First-principles data

We ran HSE06@PBE on Si(001) (16.3 Å layer with hydrogen surface passivation) and found that its calculated smallest direct gap is 1.516 eV. In experiments on bulk Si (Fd-3m), the smallest direct gap is 3.4 eV (298 K, at Γ).
When La2OSe2 in P21/c, no. 14 is calculated with MACE-MPA-0 (machine-learned potential), the volume is 24.7 Å³ per atom.
When CoCuSi2(010) in Pmn21, no. 31 (10.4 Å slab) is calculated with DFT (LDA), the work function is 4.79 eV.
We ran PBE+rVV10L on sulfur-site arsenic (next to 3 Nb) in NbMoSSe3 in P3m1, no. 156 (site fraction 1/6) and found that its density of states within about 0.4 eV of the Fermi level is 0.391 states/eV per atom.
When ordered Sc0.5In0.5N(010) in C2/m, no. 12 (6.4 Å slab) is calculated with DFT (LDA), the electron affinity is 4.34 eV.
When ordered In0.25Ga0.75P(11-20) in P3m1, no. 156 (7.9 Å slab) is calculated with HSE06@PBE, the calculated smallest direct gap is 2.552 eV.
We ran rev-vdW-DF2 on a 2D form of SnZrF6 in P2/c, no. 13 (2-layer slab) and found that its cleavage energy is 0.47 J/m².
We ran SCAN on palladium-site iron in PdNiGe in P4/nmm, no. 129 (with 25% iron) and found that its density of states within about 0.4 eV of the Fermi level is 0.357 states/eV per atom, its spin polarisation near the Fermi level is -38.12 %, its net spin moment of the cell is 2.009 μB and its largest spin moment on one atom is 2.637 μB.
We ran PET-MAD-S 1.6 (machine-learned potential) on TaV2B6 in R-3m, no. 166 and found that its bulk modulus is 241 GPa.
When a (110) slab of tetra-auricupride (AuCu) (10.1 Å slab) is calculated with DFT (LDA), the work function is 5.20 eV.
We ran DFT-PBE on beta-Sn3N4(0001) (6.9 Å slab) and found that its mean distance to the nearest neighbour is 2.011 Å, its distance between the film's outermost nuclei is 5.964 Å and its shortest distance between two atoms is 1.974 Å.
When a neutral germanium vacancy in MgGeNSb in P3m1, no. 156 (36-atom host supercell) is calculated with DFT-PBEsol (remark: doubtful: the result may have an error that comes from the set-up or the analysis), the mean outward shift of the defect site's first shell of neighbours is 0.270 Å.